When CaTi2O4 (Cmcm) is calculated with GAM, the DOS within ~0.4 eV of E<sub>F</sub> is 0.476 states/eV per atom.